The point defect Se_S (4-fold site) in Ni2S6Ta9 (P-62m, no. 189) (doped with 16.7% selenium) was studied in r2SCAN+SOC, where its N(E) within ~0.4 eV of EF equals 0.455 states/eV per atom.

Within DFT-r2SCAN, a neutral W vacancy in WMoAl2 (P4mm) (32-atom cell) is found to have a N(E) within ~0.4 eV of EF of 0.469 states/eV per atom.

Within DFT (LDA), the point defect Li_i^{0} in S3SnTeZr (P3m1, no. 156) (simulation box of 24 atoms) is found to have a N(E) within ~0.4 eV of EF of 0.261 states/eV per atom.

The point defect Cr_Nb in NbTe4Zr (P-3m1, no. 164) (site fraction 1/4) was studied in r2SCAN+rVV10, where its N(E) within ~0.4 eV of EF equals 0.339 states/eV per atom, its spin polarization P close to the Fermi level equals 17.58 %, its total spin magnetic moment of the cell equals 4.905 Bohr magnetons and its maximum local spin moment equals 3.223 Bohr magnetons.

Within r2SCAN+SOC, the point defect La_Ca (18-fold site) in Ca3Pt4Zn7 (P-1, no. 2) (site fraction 1/6) is found to have a N(E) within ~0.4 eV of EF of 0.378 states/eV per atom.

A neutral Se-on-Mo antisite (site 1 of 3) in NbMo3S2Se6 (Cm) (24-atom cell) was studied in mBEEF, where its N(E) within ~0.4 eV of EF equals 0.412 states/eV per atom.

The point defect O_i^{0} in Mo3S8Ti (Pmm2, no. 25) (simulation box of 24 atoms) was studied in r2SCAN+D3(BJ)-ATM, where its N(E) within ~0.4 eV of EF equals 0.224 states/eV per atom.

The point defect Li_Pd (site 3 of 4) in GePd9Ti2 (P4/mmm, no. 123) (site fraction 1/36) was studied in HISS, where its N(E) within ~0.4 eV of EF equals 0.225 states/eV per atom.

Within r2SCAN+rVV10, Cr2GaSe4 (Fd-3m) is found to have a N(E) within ~0.4 eV of EF of 0.326 states/eV per atom, a spin polarization P close to the Fermi level of 67.55 % and a maximum local spin moment of 3.323 Bohr magnetons.

Within DFT-PBEsol, Al3Cu4 (R-3, no. 148) is found to have a N(E) within ~0.4 eV of EF of 0.195 states/eV per atom, an isotropic shear modulus μ (Hill approximation) of 38.14 GPa, a VRH Young's modulus of 104.8 GPa, a C11 of 247.6 GPa, a C12 of 98.63 GPa and a C13 of 67.29 GPa.

Within DFT-HSE06, U3Au3Sn4 (I-43d) (remark: not the ground state) is found to have a N(E) within ~0.4 eV of EF of 0.402 states/eV per atom, a spin polarization P close to the Fermi level of -32.86 % and a maximum local spin moment of 2.070 Bohr magnetons.

NbTi5 (P2/m, no. 10) was studied in DFT-PBEsol (remark: doubtful: it relaxed to a cell whose proportions differ from the given one's by over 8%), where its N(E) within ~0.4 eV of EF equals 1.528 states/eV per atom.

Within DFT-PBEsol, the point defect V_Cu^{0} (site 3 of 3) in AuCu6Sn5 (P-6m2, no. 187) (simulation box of 36 atoms) is found to have a N(E) within ~0.4 eV of EF of 0.371 states/eV per atom.

A neutral Mo interstitial in V2ReMoS8 (Pmm2) (24-atom cell) was studied in rVV10, where its N(E) within ~0.4 eV of EF equals 0.344 states/eV per atom, its spin polarization P close to the Fermi level equals 5.66 %, its total spin magnetic moment of the cell equals 3.793 Bohr magnetons and its maximum local spin moment equals 1.909 Bohr magnetons.

Within DFT-r2SCAN, a neutral Mo-on-Nb antisite in NbMo7 (R-3m) (32-atom cell) is found to have a N(E) within ~0.4 eV of EF of 0.536 states/eV per atom.

Within vdW-DF2, the point defect Au_Pt (site 3 of 4) in InPt9Sn2 (P4/mmm, no. 123) (site fraction 1/36) is found to have a N(E) within ~0.4 eV of EF of 0.429 states/eV per atom.